SnBeAsP (I212121) was studied in r2SCAN meta-GGA, where its rms displacement along one axis at 0 K (Be) equals 0.068 Å, its rms displacement along one axis at 0 K (Sn) equals 0.037 Å, its rms displacement along one axis at 0 K (As) equals 0.040 Å and its rms displacement along one axis at 0 K (P) equals 0.048 Å.